formula, space group, case, method, remark, result
Mg₂Ni₃Si Laves phase, -, -, PBEsol+DMFT, -, largest lasting moment of a d shell in the paramagnet 0.046 μB; largest instantaneous moment of a d shell 0.929 μB
Al₄PN₃, "Pm3̄m, #221", -, HSE06, doubtful: it includes the strain energy of another functional's geometry, energy of formation -0.55 eV per atom
BaZnIn₄(110) slab, "Cmcm, #63", 13.5 Å thick film, PBEsol, -, surface energy 0.62 J/m²
SrAg₄, "I4/mmm, #139", "V_Ag (q = 0) center (5-fold site), 25-atom supercell", r²SCAN, -, mean outward shift of the defect site's first shell of neighbours -0.173 Å; largest shift of a host atom 0.180 Å